Computed values

compound & space group & case & theory & remark & first plasmon energy E$_{p}$ (best-conducting or mean polarisation) [eV] \\
\hline
AlC$_{2}$LuNb$_{2}$ & P6$_{3}$/mmc & - & r²SCAN, for the best-conducting or the mean polarisation & above a zero of ε1 at 0.97 eV that is too damped to count & 18.14 \\
BIr$_{2}$ & P6$_{3}$/mmc & - & r²SCAN, for the best-conducting or the mean polarisation & - & 14.98 \\
Nb4C3 & Pm-3m & - & r²SCAN, for the best-conducting or the mean polarisation & above a zero of ε1 at 1.64 eV that is too damped to count & 9.94 \\
Al$_{2}$BaGe$_{2}$ & I4/mmm & - & r²SCAN, for the best-conducting or the mean polarisation & - & 12.19 \\
ordered Hf$_{0.5}$Ti$_{0.5}$N & I4$_{1}$/amd & - & r²SCAN, for the best-conducting or the mean polarisation & above a zero of ε1 at 2.85 eV that is too damped to count & 15.72 \\
Mg5HgIn3Al & P4mm & - & r²SCAN, for the best-conducting or the mean polarisation & - & 12.09 \\
BNNb$_{2}$ & Cmcm & - & r²SCAN, for the best-conducting or the mean polarisation & above a zero of ε1 at 2.03 eV that is too damped to count & 23.61 \\
CsCl-type AuMg & - & - & r²SCAN, for the best-conducting or the mean polarisation & above a zero of ε1 at 5.36 eV that is too damped to count & 7.66 \\
ClCo$_{2}$ISe$_{2}$ & Pmm2 & - & r²SCAN+rVV10, for the best-conducting or the mean polarisation & - & 21.76 \\
MoS$_{4}$TaTl$_{2}$ & P$\bar{6}$m2 & - & r²SCAN, for the best-conducting or the mean polarisation & - & 1.68 \\
LuRh$_{7}$ & Fm$\bar{3}$m & wavelength: 633, thickness: 10 & PBEsol, for the best-conducting or the mean polarisation & - & 10.23 \\
AlLiPdSi & F$\bar{4}$3m & - & r²SCAN, for the best-conducting or the mean polarisation & - & 17.80 \\